First-principles data

crystal & symmetry & theory & electron effective mass [electron masses] \\
\hline
Ba$_2$AuP & R3m & BEEF-vdW & 0.46 \\